* a-InZnO (In:Zn = 5:1), In atom (bonded to 6 O and 1 H; to 6 O without the defect; 2.28 Å from the defect) at an O vacancy holding two H (charge 0; as two H on metals; the missing O was bonded to 2 In and 1 Zn; nearest metals Zn at 1.9 Å, In at 2.2 Å, In at 2.4 Å, Zn at 3.2 Å and In at 3.4 Å): r²SCAN (remark: not checked against measurements; a learned potential made the glass; the structure isn't a minimum in HSE06; with the core hole its sign may differ) initial-state In 1s binding-energy shift (relative to its element's mean in the defect-free film) 0.07 eV, initial-state In 1s binding-energy shift (relative to the same atom without the defect) 0.20 eV
* In-Ga-Zn oxide (amorphous, 3:2:1 metal atomic ratio), In atom (bonded to 5 O; 3.75 Å from the defect) at an O vacancy holding two H (charge +2; as one H on metal and a hydroxyl; the missing O was bonded to 3 In and 1 Ga; nearest metals In at 2.1 Å, In at 2.2 Å, Ga at 2.4 Å, In at 2.4 Å and Ga at 3.7 Å): r²SCAN (remark: not checked against measurements; a learned potential made the glass; without the cell's charged background, about 0.2 eV higher per unit of positive charge; with the core hole its sign may differ) initial-state In 1s binding-energy shift (relative to its element's mean in the defect-free film) -0.12 eV, initial-state In 1s binding-energy shift (relative to the same atom without the defect) 0.00 eV
* a-InZnO (In:Zn = 1:1), In atom (bonded to 6 O; 2.86 Å from the defect) at an O vacancy with one H 2.0 Å away (charge -1; as H on metal; the missing O was bonded to 3 In and 1 Zn; the metals nearest to the vacant site are Zn at 1.5 Å, In at 2.0 Å, In at 2.3 Å, In at 2.8 Å and In at 3.0 Å): r²SCAN (remark: not checked against measurements; a learned potential made the glass; it may ionize in a larger cell; metals trap two of the electrons, and in HSE06 such forms are almost never as stable as charge +1; without the cell's charged background, about 0.2 eV higher per unit of positive charge; with the core hole its sign may differ) initial-state In 1s binding-energy shift (relative to its element's mean in the defect-free film) -0.24 eV, initial-state In 1s binding-energy shift (relative to the same atom without the defect) 0.01 eV